DFT results

Tl2CaCeS4 (P2/m) was studied in r²SCAN+rVV10 shifted to the HSE06 gap, where its theoretical absorption threshold measured from the band-gap energy equals 0.81 eV, its direct optical absorption onset E_onset at 10 μm⁻¹ equals 2.55 eV, its direct absorption coefficient at 589 nm equals 2.2 per μm and its ideal solar cell efficiency η (thickness L = 0.5 μm, direct absorption) equals 12.7 %.
HfCa6S8 (Fm-3m) was studied in r²SCAN, where its mean atomic volume equals 24.1 A^3/atom.